Sr2InTaO6 [C2/m], N on the O site, Wyckoff 8j, x = 0.04, y = 0.26, z = 0.3 by r2SCAN with HSE06 band edges -> (3+/2+) thermodynamic transition level above the valence band edge 0.96 eV, (3+/2+) thermodynamic transition level below the conduction band edge 4.76 eV, (2+/0) thermodynamic transition level above the valence band edge 1.69 eV, (2+/0) thermodynamic transition level below the conduction band edge 4.03 eV, (0/-) thermodynamic transition level above the valence band edge 2.03 eV, (0/-) thermodynamic transition level below the conduction band edge 3.69 eV
Ag2InGaO4 [P-3m1], vacancy on the Ag sublattice by r2SCAN with HSE06 band edges -> (0/-) thermodynamic transition level above the valence band edge 0.11 eV, (0/-) thermodynamic transition level below the conduction band edge 1.64 eV